{"formula": "orthorhombic PdPtS2", "sg": "Pmna", "xc": "r²SCAN", "S a-axis RMS displacement at 298 K [Å]": 0.068, "√⟨u_b²⟩ of S at 298 K [Å]": 0.083, "298 K rms displacement ⟨u_c²⟩^(1/2) of sulfur atoms [Å]": 0.083}
{"formula": "ilmenite-type MgSnO3", "sg": "R-3", "case": "at 600 K", "xc": "r²SCAN", "lattice component of thermal conductivity (κ_l) [W m⁻¹ K⁻¹]": 6.2, "monoisotopic lattice thermal conductivity [W m⁻¹ K⁻¹]": 6.3, "κ_lat (grain size 100 nm) [W m⁻¹ K⁻¹]": 4.2, "lattice thermal diffusivity α_L [mm²/s]": 1.8, "C_V [MJ/(m³ K)]": 3.39, "anharmonic phonon linewidth as a percentage of phonon frequency (weighted by heat capacity)": 2.9}
{"formula": "orthorhombic Ge3Te2Se", "sg": "Pmmn", "case": "holes", "xc": "r²SCAN + SOC", "remark": "The undoped crystal's own electrons and holes change the coefficient by 10 μV/K or more up to 10¹⁹ per cm³ at 600 K and up to 10²⁰ at 900 K, and the second set's often at heavier doping and lower temperature too. Those values hang on the gap, and on giving electrons and holes the same relaxation time. r2SCAN usually makes a gap too narrow. HSE06 gives these bands a gap of 0.45 eV", "maximum S²σ/τ at 300 K for abs(S) ≥ 100 μV/K [×10¹⁰ W/(m K² s)]": 9.8, "maximum S²σ/τ at 600 K for abs(S) ≥ 100 μV/K [×10¹⁰ W/(m K² s)]": 65}
{"formula": "triclinic Ca4MgAl2Si3O14", "sg": "P1", "case": "electron transport", "xc": "HSE06 + SOC", "maximum S²σ/τ at 300 K [×10¹⁰ W/(m K² s)]": 2.8, "maximum S²σ/τ at 600 K [×10¹⁰ W/(m K² s)]": 7.9, "maximum S²σ/τ at 900 K [×10¹⁰ W/(m K² s)]": 14}
{"formula": "monoclinic ScSnF7", "sg": "P21/c", "case": "T/K = 300", "xc": "r²SCAN", "κ_ph ∥ a [W m⁻¹ K⁻¹]": 1.8, "lattice thermal conductivity along [010] [W m⁻¹ K⁻¹]": 2.1, "κ_L,c [W m⁻¹ K⁻¹]": 2.0}
{"formula": "tetragonal Ag4ZrS4", "sg": "I-42m", "xc": "r²SCAN", "remark": "signs depend on the cell's orientation", "piezoelectric matrix element e14 (stress-charge form) [C/m²]": -0.34, "piezoelectric matrix element e36 (stress-charge form) [C/m²]": 0.00}
{"formula": "hexagonal Ca6GaN5", "sg": "P63/mcm", "xc": "r²SCAN", "position of the strongest infrared absorption band [1/cm]": 664, "integrated IR intensity (strongest peak) [km/mol]": 2337, "summed IR intensity ΣI_IR [km/mol]": 10223, "highest polar LO phonon frequency [1/cm]": 716}
{"formula": "orthorhombic LiGe2N3", "sg": "Cmc21", "case": "electron transport", "xc": "HSE06 + SOC", "S at carrier concentration 1e+18 cm⁻³ and T = 300 K [uV/K]": -346, "S at carrier concentration 1e+19 cm⁻³ and T = 300 K [uV/K]": -162, "S at carrier concentration 1e+20 cm⁻³ and T = 300 K [uV/K]": -45}
{"formula": "tetragonal ErBi2O4Cl", "sg": "P4/mmm", "xc": "r²SCAN", "average on-site force constant of Er [N/m]": 190, "average on-site force constant of Bi [N/m]": 228, "average on-site force constant of O [N/m]": 165, "average on-site force constant of Cl [N/m]": 32}
{"formula": "orthorhombic Th(SO4)(OH)2", "sg": "Pnma", "xc": "r²SCAN", "pressure shift rate of the highest-frequency vibrational mode [cm-1/GPa]": -7.4, "Grüneisen constant of the highest-frequency vibration": -0.10, "minimum mode Grüneisen parameter for frequencies at or above 50 cm-1": -1.8, "bulk modulus B [GPa]": 49}
{"formula": "triclinic SrCaFe(PO4)2", "sg": "P-1", "case": "T/K = 300", "xc": "r²SCAN+U", "phonon thermal conductivity in the a direction inside one 100 nm grain [W m⁻¹ K⁻¹]": 1.7, "single-grain lattice thermal conductivity κ_l (b axis, 100 nm grain) [W m⁻¹ K⁻¹]": 1.7, "lattice contribution to the thermal conductivity along c within one grain of size 100 nm [W m⁻¹ K⁻¹]": 1.6}
{"formula": "norsethite barium magnesium carbonate", "sg": "R-3c", "case": "holes", "xc": "r²SCAN + SOC", "S at carrier concentration 1e+18 cm⁻³ and T = 300 K [uV/K]": 629, "S at carrier concentration 1e+19 cm⁻³ and T = 300 K [uV/K]": 431, "S at carrier concentration 1e+20 cm⁻³ and T = 300 K [uV/K]": 238, "S at carrier concentration 1e+21 cm⁻³ and T = 300 K [uV/K]": 83}